At the PBEsol level, In substituting for Cd in CdPbSSe in R3m, rhombohedral (1 of 7 replaced) shows a cell parameter a of 4.067 angstrom, a lattice parameter c of 20.01 angstrom, an average distance from the impurity site to the 6 nearest atoms of 2.807 angstrom and a change in average atomic volume of 0.431 %.

According to PET-OMat-S (machine-learned potential), the GeSi3Sn2 (100) surface in Imm2, orthorhombic (slab thickness 8.2 Å, H-passivated) has a γ (relative to bulk and molecular H2) of 0.087 J/m².

According to r2SCAN, the SeSiZr (100) surface in P4/nmm, tetragonal (3.6 Å thick layer) has an electron work function of 4.74 eV.

According to PBE, the omega-Ti (0001) surface (7.5 Å thick layer) has a DOS within ~0.2 eV of EF of 1.624 states/eV per atom.